elementary step Si2H6* → SiH3SiH2* + H* on N(CH3)2-covered Mo(110) with 4.5 preadsorbed N(CH3)2 per nm², in-plane cell area 1.12 nm² by harmonic transition-state theory on RPBE//rev-vdW-DF2 (remark: the saddle is mainly another motion than the bond's breaking) → log10 of the reaction probability per collision from the gas (300 °C, if the layer doesn't block it) -20.9
elementary step C2H4* → CH2CH* + H* on CH-covered Ir(111) with 7.8 preadsorbed CH per nm², in-plane cell area 1.03 nm² by harmonic transition-state theory on RPBE//rev-vdW-DF2 (remark: any barrier to entering the layer is left out) → log10 of the reaction probability per collision from the gas (300 °C, if the layer doesn't block it) -9.7
reaction Rh(cod)(Cp)* → Rh(cyclo[CCHCHCHCH])(cod)* + H* on Rh(111) precovered with 5.1 H per nm², 1.57 nm² cell, cod: 1,5-cyclooctadiene by harmonic transition-state theory on r2SCAN+rVV10//rev-vdW-DF2 (remark: the same calculation in rev-vdW-DF2 missed its lab check on clean surfaces' barriers; the barrier may be too high, as the path starts above the reactants' lowest state; any barrier to entering the layer is left out; the slab's lower magnetic state isn't used; may be too fast, as any rise to the separated fragments isn't counted) → log10 of the reaction probability per collision from the gas (300 °C, if the layer doesn't block it) 0.0
the reaction HCOOH* → HCO* + OH* on Ru(0001) precovered with 1.3 PhEt per nm², 1.59 nm² cell, PhEt: ethylbenzene by harmonic transition-state theory on rev-vdW-DF2 (remark: this method missed its lab check on clean surfaces' barriers; any barrier to entering the layer is left out) → log10 of the reaction probability per collision from the gas (300 °C, if the layer doesn't block it) -0.1
reaction Cu(acac)2* → Cu(acac)* + acac* on Al-terminated θ-CuAl2(001) precovered with 3.8 CH3 per nm², 1.83 nm² cell, acac: acetylacetonate by harmonic transition-state theory on rev-vdW-DF2 (remark: this method missed its lab check on clean surfaces' barriers; the barrier may be far too high, as the path may not begin at the reactant's lowest pose; the surface itself rearranges; the layer rearranges into a higher form than its reference, and a lower one may exist; the search may have missed a lower arrangement of the layer; an earlier saddle may be higher; may be too fast, as any rise to the separated fragments isn't counted) → log10 of the reaction probability per collision from the gas (300 °C, if the layer doesn't block it) 0.0
the reaction Al(Me-amd)I2* → Al(Me-amd)I* + I* on Al/Co-terminated CoAl(110), Me-amd: N,N'-dimethylacetamidinate by harmonic transition-state theory on RPBE//rev-vdW-DF2 → log10 of the reaction probability per collision from the gas (300 °C) 0.0
elementary step Al(CH3)3* → Al(CH3)2* + CH3* over the Al/Sc termination of Al3Sc(111) after deposition of 16.4 Al atoms per nm², in-plane cell area 1.16 nm² by harmonic transition-state theory on RPBE//rev-vdW-DF2 (remark: the surface itself rearranges; only an estimate, as no saddle converged) → log10 of the reaction probability per collision from the gas (300 °C) -0.6
the reaction Ni(CO)4* → Ni(CO)3* + CO* on Al/Ni-terminated NiAl(110) precovered with 2.1 C2H5 per nm², 0.94 nm² cell by harmonic transition-state theory on RPBE//rev-vdW-DF2 (remark: no saddle was found on the path; may be too fast, as any rise to the separated fragments isn't counted) → log10 of the reaction probability per collision from the gas (300 °C, if the layer doesn't block it) -6.0
the reaction AlH2(Me-amd)* → AlH(Me-amd)* + H* on Al/Ir-terminated IrAl(110), Me-amd: N,N'-dimethylacetamidinate by harmonic transition-state theory on rev-vdW-DF2 (remark: this method missed its lab check on barriers) → log10 of the reaction probability per collision from the gas (300 °C) 0.0
SiBr2(a) → SiBr(a) + Br(a) on Si-terminated C54-TiSi2(111) with 17.6 atoms/nm² of predeposited Si, in-plane cell area 1.36 nm² by harmonic transition-state theory on rev-vdW-DF2 (remark: this method missed its lab check on clean surfaces' barriers; the layer has a lower arrangement that the search missed; the barrier may be far too high, as the path may not begin at the reactant's lowest pose; the surface itself rearranges; the layer rearranges into a lower form than its reference; the search may have missed a lower arrangement of the layer) → log10 of the reaction probability per collision from the gas (300 °C) 0.0